Simulation summary

With PBE+D4, we obtain for Zn3MgCdO5 in Cm (remark: doubtful: it includes the strain energy of another functional's geometry) an E_mix (ref. CdZn4O5 and CdMg4O5, both Cm) of -14.11 meV/atom.